Q: What does DFT (r2SCAN) give for tetragonal NiIrSb (space group P4/nmm)?
A: The resistivity times mean free path along worst axis is 42.7 ×10⁻¹⁶ Ω m².

Q: What does DFT (r2SCAN) give for tetragonal Ti4Nb4Ir (space group I4/mmm)?
A: The width of hyperbolic range is 0.00 eV and the mean interband ε2 from 800 to 2500 nm is 60.

Q: What does DFT (r2SCAN) give for tetragonal Ti2FeIr2CuIn2 (space group P-4m2)?
A: The states at the Fermi level is 0.54 per eV per atom.

Q: What does r²SCAN+U give for monoclinic BaMnFeF7 (space group C2/c)?
A: The shear modulus is 26.0 GPa, the Young's modulus is 69.1 GPa, the Poisson ratio is 0.33, the density is 4.68 g/cm³, the hydrostatic bulk modulus is 67.6 GPa and the universal anisotropy index is 0.52.

Q: What does DFT (r2SCAN) give for orthorhombic YHf2Cu4Si4 (space group Immm)?
A: The absorption of a small sphere in water (400 to 700 nm) is 11 μm²/μm³ and the absorption of a small sphere in water (700 to 1350 nm) is 4.7 μm²/μm³.

Q: What does r²SCAN shifted to the HSE06 gap give for trigonal CsRhTeO6 (space group P312)?
A: The refractive index at 589 nm (across c) is 2.12 and the refractive index at 589 nm (along c) is 2.10.

Task: estimate the DFT (r2SCAN) result for Au2SbP2 (space group C2/m).
Answer: nearest neighbours (P–P) 2.20 Å, nearest neighbours (Au–P) 2.36 Å and nearest neighbours (Sb–P) 2.60 Å

Q: What does DFT (r2SCAN) give for Sr8InGa2 (space group C2/m)?
A: The elastic constant (C44) is 16.8 GPa, the elastic constant (C55) is 6.9 GPa, the elastic constant (C66) is 17.0 GPa, the elastic constant (C15) is -3.5 GPa, the elastic constant (C25) is -0.5 GPa and the elastic constant (C35) is -1.1 GPa.